First-principles data

| formula | symmetry | functional | result |
|---|---|---|---|
| Y4InN3 | P63/mmc | DFT-r2SCAN | cell volume per atom 17.9 Å³ per atom |
| ScZr5N4 | C2/m | DFT-r2SCAN | elongation of the equilibrium crystal habit 1.01; equilibrium morphology flatness 1.03; surface area fraction of the dominant form on the equilibrium crystal shape 59 %; weighted surface energy γ̄ (Wulff shape) 1.595 J m⁻²; formation energy of a 5-nanometer particle -1.396 eV per atom; equilibrium morphology sphericity 0.83 |
| CaNi2Al3 | P6/mmm | DFT-r2SCAN | cell volume per atom 16.1 Å³ per atom |
| NbAl3 | Pm-3m | DFT-r2SCAN | net spin moment 0.00 μ_B/atom |